DFT results

Formula & Symmetry & Method & Result \\
\hline
Ge2S3 & Pnma & r2SCAN+rVV10 & 4s-projected electron count per Ge site in the occupied bands 1.5; normalized first moment of the occupied Ge 4s projected density of states about the VBM -7.90 eV; 4p-projected electron count per Ge site in the occupied bands 2.1; 3p-projected electron count per S site in the occupied bands 4.4; normalized first moment of the occupied S 3p projected density of states about the VBM -3.19 eV \\
monoclinic VInBr$_4$ & C2/m & r2SCAN+U+rVV10 & 5s-projected electron count per In site in the occupied bands 1.5; mean energy of the filled indium 5s states measured from the Fermi level -4.33 eV; 5p-projected electron count per In site in the occupied bands 1.2; 3d-projected electron count per V site in the occupied bands 3.6; mean energy of the filled vanadium 3d states measured from the Fermi level -2.07 eV; 4p-projected electron count per Br site in the occupied bands 5.4 \\
monoclinic Pd$_8$Ti$_2$Y & C2/m & r2SCAN & 4d-projected electron count per Y site in the occupied bands 2.0; mean energy of the filled yttrium 4d states measured from the Fermi level -2.80 eV; 3d-projected electron count per Ti site in the occupied bands 2.6; mean energy of the filled titanium 3d states measured from the Fermi level -2.55 eV; 4d-projected electron count per Pd site in the occupied bands 9.3; mean energy of the filled palladium 4d states measured from the Fermi level -3.16 eV \\
monoclinic NiSnS$_2$O$_8$ & C2/m & r2SCAN+U & 3d-projected electron count per Ni site in the occupied bands 8.2; normalized first moment of the occupied Ni 3d projected density of states about the VBM -2.71 eV; 5s-projected electron count per Sn site in the occupied bands 1.9; normalized first moment of the occupied Sn 5s projected density of states about the VBM -3.29 eV; 5p-projected electron count per Sn site in the occupied bands 0.8; normalized first moment of the occupied Sn 5p projected density of states about the VBM -4.81 eV \\
tetragonal Co$_2$YB$_2$C & I4/mmm & r2SCAN & 2p-projected electron count per C site in the occupied bands 3.3; mean energy of the filled carbon 2p states measured from the Fermi level -4.55 eV \\
orthorhombic PtPTe & Pbcn & r2SCAN+rVV10 & 5p-projected electron count per Te site in the occupied bands 4.1; normalized first moment of the occupied Te 5p projected density of states about the VBM -3.06 eV \\
La3Ag3Zn8 & Immm & r2SCAN & 5d-projected electron count per La site in the occupied bands 3.0; mean energy of the filled lanthanum 5d states measured from the Fermi level -2.09 eV; 4f-projected electron count per La site in the occupied bands 0.2; mean energy of the filled lanthanum 4f states measured from the Fermi level -1.51 eV; 4d-projected electron count per Ag site in the occupied bands 9.8; mean energy of the filled silver 4d states measured from the Fermi level -5.03 eV \\
orthorhombic Al$_3$IrSr & Imma & r2SCAN & 5d-projected electron count per Ir site in the occupied bands 8.3; mean energy of the filled iridium 5d states measured from the Fermi level -3.50 eV; 3p-projected electron count per Al site in the occupied bands 2.3; mean energy of the filled aluminum 3p states measured from the Fermi level -3.20 eV \\
monoclinic C$_4$H$_2$O$_4$Pb & P2$_1$/c & r2SCAN+rVV10 & 6s-projected electron count per Pb site in the occupied bands 1.9; normalized first moment of the occupied Pb 6s projected density of states about the VBM -5.02 eV; 6p-projected electron count per Pb site in the occupied bands 0.9; normalized first moment of the occupied Pb 6p projected density of states about the VBM -3.49 eV; 1s-projected electron count per H site in the occupied bands 0.7; normalized first moment of the occupied H 1s projected density of states about the VBM -5.50 eV \\
tetragonal Au$_5$AgPd$_2$Ca$_2$ & P4/mbm & r2SCAN & 4d-projected electron count per Pd site in the occupied bands 9.6; mean energy of the filled palladium 4d states measured from the Fermi level -2.86 eV; 4d-projected electron count per Ag site in the occupied bands 9.9; mean energy of the filled silver 4d states measured from the Fermi level -4.54 eV; 5d-projected electron count per Au site in the occupied bands 9.8; mean energy of the filled gold 5d states measured from the Fermi level -4.49 eV \\
Ba3MgIr2O9 & P-3m1 & r2SCAN & 5p-projected electron count per Ba site in the occupied bands 5.9; mean energy of the filled barium 5p states measured from the Fermi level -11.54 eV; 5d-projected electron count per Ir site in the occupied bands 6.4; mean energy of the filled iridium 5d states measured from the Fermi level -4.70 eV; 2p-projected electron count per O site in the occupied bands 5.1; mean energy of the filled oxygen 2p states measured from the Fermi level -3.61 eV \\
MgAg6Ga & P4/mmm & r2SCAN & 4d-projected electron count per Ag site in the occupied bands 9.8; mean energy of the filled silver 4d states measured from the Fermi level -5.13 eV; 4s-projected electron count per Ga site in the occupied bands 1.5; mean energy of the filled gallium 4s states measured from the Fermi level -6.40 eV; 4p-projected electron count per Ga site in the occupied bands 2.8; mean energy of the filled gallium 4p states measured from the Fermi level -3.20 eV \\
Co2Sn3 & P63/mmc & r2SCAN & 3d-projected electron count per Co site in the occupied bands 8.0; mean energy of the filled cobalt 3d states measured from the Fermi level -1.73 eV; 5s-projected electron count per Sn site in the occupied bands 1.5; mean energy of the filled tin 5s states measured from the Fermi level -7.35 eV; 5p-projected electron count per Sn site in the occupied bands 2.7; mean energy of the filled tin 5p states measured from the Fermi level -3.40 eV \\
CrPd15Sn4 & P4/mmm & r2SCAN & 3d-projected electron count per Cr site in the occupied bands 4.8; mean energy of the filled chromium 3d states measured from the Fermi level -1.84 eV; 4d-projected electron count per Pd site in the occupied bands 9.4; mean energy of the filled palladium 4d states measured from the Fermi level -2.79 eV; 5s-projected electron count per Sn site in the occupied bands 1.4; mean energy of the filled tin 5s states measured from the Fermi level -7.67 eV \\
orthorhombic Cu$_2$PdSrSi & Imm2 & r2SCAN & 4d-projected electron count per Pd site in the occupied bands 9.5; mean energy of the filled palladium 4d states measured from the Fermi level -3.41 eV; 3d-projected electron count per Cu site in the occupied bands 9.8; mean energy of the filled copper 3d states measured from the Fermi level -3.05 eV; 3p-projected electron count per Si site in the occupied bands 3.5; mean energy of the filled silicon 3p states measured from the Fermi level -3.04 eV \\
monoclinic Au$_{11}$CaSi & C2/m & r2SCAN & 5d-projected electron count per Au site in the occupied bands 9.7; mean energy of the filled gold 5d states measured from the Fermi level -4.56 eV; 3p-projected electron count per Si site in the occupied bands 3.1; mean energy of the filled silicon 3p states measured from the Fermi level -4.70 eV \\
Ce$_3$PdPt$_2$Sn$_3$ & P-62m & r2SCAN & 5d-projected electron count per Pt site in the occupied bands 8.9; mean energy of the filled platinum 5d states measured from the Fermi level -3.67 eV; 5s-projected electron count per Sn site in the occupied bands 1.4; mean energy of the filled tin 5s states measured from the Fermi level -7.74 eV; 5p-projected electron count per Sn site in the occupied bands 2.7; mean energy of the filled tin 5p states measured from the Fermi level -2.93 eV \\
monoclinic MgSbSe$_2$Br & C2/m & r2SCAN+rVV10 & 5s-projected electron count per Sb site in the occupied bands 1.9; normalized first moment of the occupied Sb 5s projected density of states about the VBM -8.05 eV; 5p-projected electron count per Sb site in the occupied bands 2.4; 4p-projected electron count per Se site in the occupied bands 4.7; normalized first moment of the occupied Se 4p projected density of states about the VBM -2.34 eV; 4p-projected electron count per Br site in the occupied bands 5.7 \\
orthorhombic BeErRbSe$_3$ & Cmcm & r2SCAN+rVV10 & 4p-projected electron count per Rb site in the occupied bands 6.0; normalized first moment of the occupied Rb 4p projected density of states about the VBM -10.49 eV; 5d-projected electron count per Er site in the occupied bands 1.8; 4p-projected electron count per Se site in the occupied bands 4.7; normalized first moment of the occupied Se 4p projected density of states about the VBM -1.97 eV \\
orthorhombic MnMgF$_4$ & Cmmm & r2SCAN+U & 3d-projected electron count per Mn site in the occupied bands 5.1; normalized first moment of the occupied Mn 3d projected density of states about the VBM -1.75 eV; 2p-projected electron count per F site in the occupied bands 5.8; normalized first moment of the occupied F 2p projected density of states about the VBM -4.53 eV \\
DyMgSn & I4/mmm & r2SCAN & 5d-projected electron count per Dy site in the occupied bands 2.3; mean energy of the filled dysprosium 5d states measured from the Fermi level -1.76 eV; 5s-projected electron count per Sn site in the occupied bands 1.5; mean energy of the filled tin 5s states measured from the Fermi level -7.49 eV; 5p-projected electron count per Sn site in the occupied bands 3.5; mean energy of the filled tin 5p states measured from the Fermi level -2.13 eV \\
monoclinic AgLaGeTe$_3$ & P2$_1$/m & r2SCAN+rVV10 & 4d-projected electron count per Ag site in the occupied bands 9.9; normalized first moment of the occupied Ag 4d projected density of states about the VBM -4.29 eV; 5d-projected electron count per La site in the occupied bands 1.9; 4f-projected electron count per La site in the occupied bands 0.2; normalized first moment of the occupied La 4f projected density of states about the VBM -1.37 eV; 4s-projected electron count per Ge site in the occupied bands 1.9 \\
UMn4Al8 & I4/mmm & r2SCAN & 3p-projected electron count per Al site in the occupied bands 2.2; mean energy of the filled aluminum 3p states measured from the Fermi level -3.54 eV \\
orthorhombic ZnEuFrTe$_3$ & Cmcm & r2SCAN+rVV10 & 5d-projected electron count per Eu site in the occupied bands 1.8; 4f-projected electron count per Eu site in the occupied bands 6.6; mean energy of the filled europium 4f states measured from the Fermi level -0.60 eV; 3d-projected electron count per Zn site in the occupied bands 10; mean energy of the filled zinc 3d states measured from the Fermi level -6.61 eV; 5s-projected electron count per Te site in the occupied bands 1.8 \\